Task: estimate the ωB97X-D3(BJ) result for gaseous SnCl4(py) (name: tetrachloro(pyridine)tin).
Answer: largest chlorine–tin–nitrogen bond angle 177 °